Simulation summary

LAK on r²SCAN geometries gives Ge (Fd-3m) doped with 1.85 at.% substitutional Sn (8.1×10²⁰ cm⁻³) (neutral dopants arranged periodically, fixed undoped r2SCAN cell, without spin-orbit interaction, Ec evaluated at L) (remark: the same calculation in HSE06 missed its lab check) a theoretical change in the band gap on doping (between the host-like band edges) of -0.010 eV.
r²SCAN+rVV10 gives HCOOH on C(100)-(2×1):H with one H per dimer carbon (undissociated, 0.99 molecules/nm²) (remark: not checked against measurements) an adsorption energy (negative if bound) of -0.27 eV.
r²SCAN+rVV10//rev-vdW-DF2 predicts that cyclo-CCHCH(O)CHCHCH adsorbed on Mo(321) (remark: the same calculation in rev-vdW-DF2 missed its lab check) has a formation energy (against H2O(g), CH4(g) and H2(g)) of 4.94 eV.
PBE0-D3(BJ) gives the gas-phase reaction P(NEt2)3 + H2O → P(NEt2)2(OH) + HNEt2 (remark: not checked against measurements; the barrier from the reactants' complex may be much higher) an activation enthalpy at 298 K (one step, from separated reactants) of 126.1 kJ/mol and an activation entropy at 298 K and 1 bar (one step, from separated reactants) of -174 J/(mol K).
r²SCAN molecular dynamics gives the recoil ejection of MoO from the surface of monolayer of MoS2, then modified (S replaced by O: 2.9 per nm²) (kick along the outward normal to the group MoO as a whole with ligands that it shared with its neighbours, which has 4 Mo-S, 1 Mo-O and 2 O-Mo bonds to the surface and whose Mo lies 1.66 Å below the highest atom, 1.40 nm² cell at 0 K, one trajectory after a recoil of 19.29 eV) a force pulling the MoO back (at 9.31 fs) of 11.7 eV/Å, a force pulling the MoO back (at 20.25 fs) of 8.28 eV/Å, a force pulling the MoO back (at 32.72 fs) of 0.70 eV/Å, a force pulling the MoO back (at 46.12 fs) of 1.33 eV/Å, a force pulling the MoO back (at 60.26 fs) of 2.48 eV/Å and a force pulling the MoO back (at 75.11 fs) of 3.68 eV/Å.
rev-vdW-DF2//r²SCAN+rVV10 gives the reaction N-GaMe2* + H → N-GaMe* + CH4 (ligand's removal by a hydrogen atom; following N-H* + GaMe3 → N-GaMe2* + CH4; the grafted Ga is bonded to one N and one NH2 of the surface) on GaN(10-10), with one NH2 on each top Ga and one H on each top N (0.99 nm² cell) (remark: not checked against measurements) a reaction energy (from the separated reactants to the separated products) of -1.78 eV, a reaction energy (from the separated reactants to the separated products, at the best site found) of -1.83 eV, a reaction energy (from the separated reactants to the adsorbed products, before desorption) of -1.89 eV and a desorption energy of the gaseous product of 0.11 eV.
rev-vdW-DF2 gives the reaction CHOH* → COH* + H* on Sc/Si-terminated ScSi(010) (axes c < a < b) (remark: this method missed its lab check) an activation barrier from the adsorbed reactant of 0.97 eV.
ωB97X-D3(BJ) gives gaseous AsH2Br⁻ (doublet, anion of: bromoarsine) a zero-point energy of 0.386 eV.
r2SCAN gives an In atom (with a share of the trapped electrons; neighbours O at 2.11, 2.22, 2.23 and 2.41 Å; nearest metal In at 2.84 Å; 5.45 Å from the defect) at interstitial H (charge -1; as a hydroxyl; nearest metals Ga at 2.4 Å, In at 2.6 Å, Zn at 2.7 Å, In at 2.7 Å and In at 2.9 Å) in a-InGaZnO (In:Ga:Zn = 3:1:2) (remark: not checked against measurements; a learned potential made the glass; metals trap two of the electrons, and in HSE06 such forms are almost never as stable as charge +1; includes a lasting rearrangement of the glass; without the cell's charged background, about 0.2 eV higher per unit of positive charge; with the core hole its sign may differ) an initial-state In 1s binding-energy shift (relative to its element's mean in the defect-free film) of 0.44 eV and an initial-state In 1s binding-energy shift (relative to the same atom without the defect) of -0.02 eV.
HSE06 on r²SCAN geometries predicts that an O atom (bonded to 1 Ga and 3 Zn; 3.26 Å from the defect) at an O vacancy holding two H (charge +2; as one H on metal and a hydroxyl; the missing O was bonded to 2 Ga and 1 Zn; nearest metals Ga at 1.8 Å, Ga at 1.9 Å, Zn at 2.3 Å, Zn at 2.7 Å and Zn at 3.6 Å) in amorphous Ga-Zn oxide (Ga:Zn = 1:2) (remark: such values missed their lab check; a learned potential made the glass) has a quadrupole coupling C_Q of ¹⁷O of 1.91 MHz.
scalar-relativistic PBE0 gives an isolated neutral Ru–Te atom pair (lowest electronic state found, head-on collision, vs. center-of-mass energy) (remark: not checked against measurements) a distance of closest approach (at 1000 eV) of 0.712 Å and a distance of closest approach (at 3000 eV) of 0.513 Å.
HSE06 gives a Ti atom occupying a Hf lattice site (Ti_Hf) in monoclinic hafnium oxide (P21/c, #14) (charge +1, spin 1/2, about C1 symmetry, nucleus: O with 3 Hf at 2.03 to 2.15 Å, 2.73 Å from the atom with the most spin) an isotropic ¹⁷O hyperfine coupling a of -6.91 MHz, an axial ¹⁷O hyperfine coupling b (A∥ = a + 2b) of -6.96 MHz, a quadrupole coupling eQVzz/h of ¹⁷O of 0.82 MHz, a field-gradient asymmetry η of 0.57, a net spin on the atom (in its Voronoi cell) of 0.039 electrons and a net s spin on the atom (in its PAW sphere) of 0.001 electrons.